formula & symmetry & case & method & remark & result \\
\hline
monoclinic ordered Cd$_{0.6}$Zn$_{0.4}$Se$_{0.6}$Te$_{0.4}$ & Cm & - & N12 & - & E$_{f}$ -0.48 eV/atom \\
hexagonal Sb$_{2}$Te & P$\bar{3}$m1 & uniaxial strain ∥ [1$\bar{1}$00]: +1.6% & r2SCAN+D3(BJ) & - & average strain perpendicular to the loading direction -0.647 % \\
tetragonal Ru$_{2}$InSn & P4/mmm & - & PET-OMAD-S (machine-learned potential) & without LO-TO splitting & highest optical phonon frequency at Γ 227 1/cm \\
rhombohedral In$_{2}$Al$_{5}$P$_{4}$As$_{3}$ & R3m & - & DFT (LDA) & - & hole effective mass m$_{h}$* harmonically averaged over directions 0.240 m_e \\